| Crystal | Symmetry | Case | Functional | Remark | Result |
|---|---|---|---|---|---|
| Ni2Pd7 | Fmmm | - | PBEsol | - | spin polarization near the Fermi level -42.07 %; arithmetic mean of the Voigt and Reuss shear moduli 69.27 GPa; isotropic Young's modulus in the Voigt–Reuss–Hill (VRH) scheme 186.7 GPa; highest Γ-point phonon frequency of the simulation cell 232.2 cm-1; Poisson's ratio (Voigt–Reuss–Hill average) 0.348; isotropic aggregate V_P 5.066 km s⁻¹ |
| ScNbIn | I4mm | - | r²SCAN | - | theoretical density 6.715 g/cm^3; ⟨d_NN⟩ 2.973 Å; a 3.425 Å; c-axis length 10.65 Å; average distance from the Sc site to its 14 nearest neighbors 3.208 Å |
| Fr2CsScF6 | I4/m | - | PBEsol | doubtful | harmonic mean of the directional hole effective masses 3.842 m_e |
| CaGa3 | Pm-3m | - | LDA | - | elastic stiffness constant C44 45.77 GPa; Poisson's ratio (Voigt–Reuss–Hill average) 0.203; isotropic aggregate V_P 4.458 km s⁻¹; isotropic aggregate V_S 2.722 km s⁻¹; Debye characteristic temperature from elastic data 338.1 K |
| CoFI | P2_1/m | - | rVV10 | without LO-TO splitting | ω_max(Γ) 349 cm-1 |
| MoP2 | Cmc21 | +6.75% shear strain between [001] and [010] | PBEsol | doubtful | EPC constant λ 0.181; mean free path of electrons at 300 K 15.20 nm |
| Ba4Mg4CuAg3 | I4mm | - | PBEsol | - | atomic volume 30 Å^3/atom |
| ScPtCu2 | P4/mmm | under 10 GPa pressure | AM05 | - | D(E) averaged from about 0.2 eV below to about 0.2 eV above E_F 0.632 states/eV per atom; average Fermi velocity 4.028 10⁵ m/s |